## Be2Si2As3P (C2)
r2SCAN with HSE06 band edges results
p type limit above valence band: -0.28 eV
n type limit below conduction band: 0.01 eV

## La$_2$Pd$_2$O$_5$ (P4$_2$/m, No. 84)
r2SCAN with HSE06 band edges results
remark: only lower bounds
p type limit above valence band: 0.01 eV
n type limit below conduction band: 0.56 eV

## RbTmP4O12 (P21/c)
r2SCAN with HSE06 band edges results
remark: only lower bounds
p type limit above valence band: 0.59 eV
n type limit below conduction band: 2.93 eV

## CuIn$_3$P$_2$Te$_2$ (P$\bar{4}$m2, No. 115)
r2SCAN+rVV10 with HSE06 band edges results
p type limit above valence band: 0.02 eV
n type limit below conduction band: 0.11 eV

## BiCoSe (P2$_1$3, No. 198)
r2SCAN with HSE06 band edges results
p type limit above valence band: -0.06 eV
n type limit below conduction band: -0.25 eV

## tungsten sulfoselenide (WSeS) (P$\bar{3}$m1, No. 164)
r2SCAN+rVV10 with HSE06 band edges results
p type limit above valence band: -1.53 eV
n type limit below conduction band: -0.97 eV

## sulvanite Cu3VS4 (P-43m)
r2SCAN with HSE06 band edges results
p type limit above valence band: -0.54 eV
n type limit below conduction band: -0.11 eV

## Mg$_2$ZnTe$_3$ (Cc, No. 9)
r2SCAN+rVV10 with HSE06 band edges results
p type limit above valence band: 0.06 eV
n type limit below conduction band: 0.46 eV

## Li2(OH)I (Pnma)
r2SCAN with HSE06 band edges results
remark: only lower bounds
p type limit above valence band: 0.67 eV
n type limit below conduction band: 1.69 eV

## Sc2Se3 (Fddd)
r2SCAN with HSE06 band edges results
p type limit above valence band: 0.18 eV
n type limit below conduction band: -0.72 eV

## TiGeO4 (P21/c)
r2SCAN with HSE06 band edges results
remark: only lower bounds
p type limit above valence band: 1.11 eV
n type limit below conduction band: -0.18 eV

## CuAu-ordered Ga2AsP (P-4m2)
r2SCAN with HSE06 band edges results
p type limit above valence band: -0.76 eV
n type limit below conduction band: -0.10 eV

## InSbS (C2/m, No. 12)
r2SCAN+rVV10 with HSE06 band edges results
p type limit above valence band: 0.02 eV
n type limit below conduction band: 0.15 eV

## osmium sesquisilicide (Os$_2$Si$_3$) (Pbcn, No. 60)
r2SCAN with HSE06 band edges results
p type limit above valence band: 0.24 eV
n type limit below conduction band: 0.07 eV

## M-LiTa$_3$O$_8$
r2SCAN with HSE06 band edges results
remark: only lower bounds
p type limit above valence band: 2.14 eV
n type limit below conduction band: 0.01 eV

## Cs2ZrF6 (P-3m1)
r2SCAN with HSE06 band edges results
remark: only lower bounds
p type limit above valence band: 1.12 eV
n type limit below conduction band: 0.37 eV